Calculated properties

At the DFT-PBEsol level, rutile TiO2 with 1 Sn for Ti in 8 formula units (stress-free, space group C2/m) (remark: not checked against measurements) shows a computed band gap E<sub>g</sub> of 1.9 eV.

At the HSE06 on r2SCAN+rVV10 geometries level, the (11-20)-plane 180° domain wall of wz-ZnS (armchair inversion domain wall, biaxial strain of -2% normal to the polar axis) (remark: not checked against measurements; small changes of the gap are unreliable) shows a computed band gap E<sub>g</sub> (of a single domain, on the supercell's k-mesh) of 3.4 eV, a computed band gap E<sub>g</sub> (with the walls, on the supercell's k-mesh) of 3.4 eV, a valence band maximum relative to that of a single domain of 0.00 eV and a ΔE<sub>CBM</sub> (vs. single domain) of 0.06 eV.

According to r2SCAN+rVV10, wurtzite GaN with 16.7% Sc on the cation sublattice, the Sc atoms filling neighboring basal planes in turn (no external stress, supercell composition Ga<sub>40</sub>Sc<sub>8</sub>N<sub>48</sub>) (remark: the same calculation in HSE06 missed its lab check) has a computed band gap E<sub>g</sub> (counting any defect levels) of 2.6 eV.

According to DD-PBE0 on r2SCAN+rVV10 geometries, a perovskite BaTiO<sub>3</sub> supercell of 8 formula units with 1 Ti replaced by Y and another 1 by Nb (most stable configuration found, cell and ions fully relaxed, Cm symmetry) (remark: not checked against measurements) has a computed band gap E<sub>g</sub> of 3.8 eV.

At the r2SCAN+rVV10 level, zinc-blende-type GaN alloyed with Mg and Nb at cation fractions of 8.33% and 4.17%, respectively (cell and ions relaxed to zero stress, single Ga<sub>42</sub>Mg<sub>4</sub>Nb<sub>2</sub>N<sub>48</sub> SQS cell) (remark: the same calculation in HSE06 missed its lab check) shows a computed band gap E<sub>g</sub> (counting any defect levels) of 1.7 eV.

According to HSE06 on r2SCAN+rVV10 geometries, Ti-substituted Pca2₁ ZrO<sub>2</sub>, 12.5% of cation sites ((001)-oriented film at -2% biaxial strain, single Zr<sub>28</sub>Ti<sub>4</sub>O<sub>64</sub> special quasirandom structure) (remark: not checked against measurements) has a computed band gap E<sub>g</sub> (counting any defect levels) of 4.6 eV.

According to r2SCAN+rVV10, wurtzite-type Al<sub>0.75</sub>Sc<sub>0.25</sub>N with gallium substituted on 16.7% of the cation sites ((0001)-oriented film at +3% biaxial strain, single Al<sub>28</sub>Sc<sub>12</sub>Ga<sub>8</sub>N<sub>48</sub> special quasirandom structure) (remark: the same calculation in HSE06 missed its lab check) has a computed band gap E<sub>g</sub> (counting any defect levels) of 3.3 eV.

According to DFT-PBEsol, a rutile cell of 8 TiO<sub>2</sub> formula units with substitution of 1 P for Ti and 1 N for O (relaxed to zero stress, lowest-energy configuration sampled, SG P1) (remark: not checked against measurements) has a computed band gap E<sub>g</sub> of 1.7 eV.

At the HSE06 on r2SCAN+rVV10 geometries level, Lu-doped polar orthorhombic ZrO<sub>2</sub> (Pca2₁) with Lu on 6.25% of cation sites and charge-compensating vacancies on 1.56% of O sites ((001)-oriented film at 0% biaxial strain, single Zr<sub>30</sub>Lu<sub>2</sub>O<sub>63</sub> special quasirandom structure) (remark: not checked against measurements) shows a computed band gap E<sub>g</sub> (counting any defect levels) of 4.8 eV.

At the DFT-PBEsol level, La/Mo co-substituted rutile TiO<sub>2</sub> (2 La and 1 Mo per 8 f.u., each replacing one Ti) (relaxed to zero stress, lowest-energy configuration sampled, SG P1) (remark: not checked against measurements; the rutile cell is partly reconstructed) shows a computed band gap E<sub>g</sub> of 2.4 eV.

According to DD-PBE0 on r2SCAN+rVV10 geometries, rutile TiO2 with 2 P for Ti and 2 N for O in 8 formula units (lowest arrangement found, stress-free, space group C2) (remark: not checked against measurements; the rutile cell is partly reconstructed) has a computed band gap E<sub>g</sub> of 3.6 eV.

At the DFT (LDA) level, the 8-formula-unit SrTiO<sub>3</sub> perovskite supercell with 1 Ca substituted for Sr (unstressed P-4m2 structure) (remark: not checked against measurements) shows a computed band gap E<sub>g</sub> of 2.1 eV.